Within transition-state theory on rev-vdW-DF2//r2SCAN+rVV10 (no better than guessing on published processes), the initial uptake of tricarbonyl(trimethylenemethane)ruthenium after the inhibitor acetylacetone (enol) (100 Pa; a full layer wherever it stays) on pristine Ru(0001) vs. AlN(0001) (top Al layer capped with 75% NH₂ and 25% NH₃) (precursor gas at 10 Pa) (remark: this method missed its lab check on sticking probabilities; first steps on ideal surfaces, not a film's selectivity; this approach missed its lab check on selectivity; uptake on AlN may be too low; uptake on Ru(0001) is rough) is found to have a log10 of the relative uptake rate on Ru(0001) versus AlN at 150 °C of 9.0, a log10 of the relative uptake rate on Ru(0001) versus AlN at 250 °C of 7.1 and a log10 of the relative uptake rate on Ru(0001) versus AlN at 350 °C of 5.8.